Compound, Symmetry, System, Functional, Remark, Result
tetragonal YCo2Ge2, I4/mmm, -, DFT (r2SCAN), -, "resistivity times mean free path, ρλ (along c) 10.34 10⁻¹⁶ Ω m²"
tetragonal Ba2RuAgC, P4/mmm, -, DFT-PBEsol, -, "resistivity times mean free path, ρλ (along c) 7.418 10⁻¹⁶ Ω m²; Poisson's ratio (Hill average) 0.324; longitudinal speed of sound in a polycrystal 3.660 km/s; transverse speed of sound in a polycrystal 1.867 km/s; elastic Debye temperature 211.8 K"
tetragonal CaPtSi3, I4mm, -, DFT (r2SCAN), -, "resistivity times mean free path, ρλ (along c) 18.99 10⁻¹⁶ Ω m²"
Lu3TeS2, P-3m1, -, DFT (r2SCAN), -, "resistivity times mean free path, ρλ (along c) 20.26 10⁻¹⁶ Ω m²"
Au3AgCu2, P4/mmm, -, DFT (r2SCAN), -, "resistivity times mean free path, ρλ (along c) 10.53 10⁻¹⁶ Ω m²"
rhombohedral Pd3S2, R32, -, DFT-PBEsol, -, "resistivity times mean free path, ρλ (along c) 22.16 10⁻¹⁶ Ω m²"
tetragonal SrCaCu2Si2, P4mm, with the lattice vectors of SrCaIr2Si2, DFT (r2SCAN), -, "resistivity times mean free path, ρλ (along c) 33.71 10⁻¹⁶ Ω m²"
rhombohedral YPt2Al, R-3m, -, DFT (r2SCAN), doubtful, "resistivity times mean free path, ρλ (along c) 15.41 10⁻¹⁶ Ω m²"
tetragonal Mg2ZrPt3, P4/mmm, with the lattice vectors of Mg2TaPt3, DFT-PBEsol, -, "resistivity times mean free path, ρλ (along c) 11.87 10⁻¹⁶ Ω m²"
ZrTaAg, P4/nmm, -, DFT (r2SCAN), -, "resistivity times mean free path, ρλ (along c) 16.79 10⁻¹⁶ Ω m²"
WCu5, P-62m, -, DFT-PBEsol, -, "resistivity times mean free path, ρλ (along c) 16.03 10⁻¹⁶ Ω m²; Poisson's ratio (Hill average) 0.343; longitudinal speed of sound in a polycrystal 5.005 km/s; transverse speed of sound in a polycrystal 2.446 km/s; elastic Debye temperature 356.2 K"
CuAl2-type Ta2Ni, I4/mcm, -, DFT (r2SCAN), -, "resistivity times mean free path, ρλ (along c) 9.068 10⁻¹⁶ Ω m²"
NiGeSb, R-3m, on the lattice of NiSnSb, DFT-PBEsol, -, "resistivity times mean free path, ρλ (along c) 9.650 10⁻¹⁶ Ω m²"
tetragonal BaGa2Ge2, I4/mmm, with the lattice vectors of BaSn2Ge2, DFT-PBEsol, -, "resistivity times mean free path, ρλ (along c) 21.77 10⁻¹⁶ Ω m²"
tetragonal YSc2InN, P4/mmm, -, DFT (r2SCAN), -, "resistivity times mean free path, ρλ (along c) 21.20 10⁻¹⁶ Ω m²"
VPd3Cu2, P4/mmm, -, DFT (r2SCAN), -, "resistivity times mean free path, ρλ (along c) 14.60 10⁻¹⁶ Ω m²"
tetragonal SrMgCuSi2, I-4m2, -, DFT (r2SCAN), -, "resistivity times mean free path, ρλ (along c) 22.26 10⁻¹⁶ Ω m²"
CoPtSi4, P4/mmm, at 3 GPa, DFT (r2SCAN), -, "resistivity times mean free path, ρλ (along c) 18.09 10⁻¹⁶ Ω m²"
tetragonal ordered Sr1.5Ca0.5Mg, P4/mmm, -, DFT-PBEsol, -, "resistivity times mean free path, ρλ (along c) 28.88 10⁻¹⁶ Ω m²; Poisson's ratio (Hill average) 0.254; longitudinal speed of sound in a polycrystal 3.607 km/s; transverse speed of sound in a polycrystal 2.071 km/s; elastic Debye temperature 202.1 K"
hexagonal ZrAuAl, P6_3mc, -, DFT (r2SCAN), -, "resistivity times mean free path, ρλ (along c) 48.22 10⁻¹⁶ Ω m²"
Ba3Y, P-6m2, -, DFT (r2SCAN), -, "resistivity times mean free path, ρλ (along c) 91.32 10⁻¹⁶ Ω m²"
RhPdZn2, P4/mmm, -, DFT (r2SCAN), -, "resistivity times mean free path, ρλ (along c) 16.20 10⁻¹⁶ Ω m²"
tetragonal LaAg2Al2, I4/mmm, with the lattice vectors of LaAg2Sn2, DFT (r2SCAN), -, "resistivity times mean free path, ρλ (along c) 11.91 10⁻¹⁶ Ω m²"
hexagonal Cd5Zn, P-6m2, with the lattice vectors of Mg5Zn, DFT (r2SCAN), -, "resistivity times mean free path, ρλ (along c) 8.261 10⁻¹⁶ Ω m²"